{"formula": "TiCrC2", "sg": "R-3m", "case": "neutral Ti vacancy, 28-atom cell", "xc": "r2SCAN meta-GGA", "average outward displacement of the defect's nearest neighbors [Å]": -0.016, "largest displacement magnitude among host-lattice atoms [Å]": 0.225}
{"formula": "GaAlPSb", "sg": "Pmm2", "case": "neutral Sb-on-Ga antisite defect, 32-atom cell", "xc": "GGA-PBEsol", "average outward displacement of the defect's nearest neighbors [Å]": 0.235, "largest displacement magnitude among host-lattice atoms [Å]": 0.444}
{"formula": "Cs3BrI2", "sg": "Cmmm", "case": "neutral missing I atom, 24-atom cell", "xc": "GGA-PBEsol", "average outward displacement of the defect's nearest neighbors [Å]": -0.014, "largest displacement magnitude among host-lattice atoms [Å]": 0.031}
{"formula": "WGeSi", "sg": "I4mm", "case": "neutral Si-on-Ge antisite defect, 27-atom cell", "xc": "GGA-PBE", "average outward displacement of the defect's nearest neighbors [Å]": -0.028, "largest displacement magnitude among host-lattice atoms [Å]": 0.037}